Calculated properties

cubic In2O3, O self-interstitial adjacent to a Ti-on-In substitution, charge 0, spin 1/2, on the In site with 6 O at a mean 2.19 Å, about C1 symmetry, nucleus: In with 6 O at 2.12 to 2.27 Å, 2.64 Å from the atom with the most spin; r2SCAN on HSE06 geometries (remark: this charge is never the stable one; the sign means little, as η is near 1); quadrupole coupling eQVzz/h of ¹¹⁵In: 150 MHz
monoclinic InGaZnO4 (P2/m, No. 10), In monovacancy adjacent to a W-on-In substitution, Ga and Zn ordered in rows, charge +1, spin 1/2, on the In site with 6 O at a mean 2.19 Å and the In site with 6 O at a mean 2.19 Å, about C1 symmetry, nucleus: In with 6 O at 2.14 to 2.22 Å, 5.06 Å from the atom with the most spin; r2SCAN on HSE06 geometries (remark: the sign means little, as η is near 1); quadrupole coupling eQVzz/h of ¹¹⁵In: 148 MHz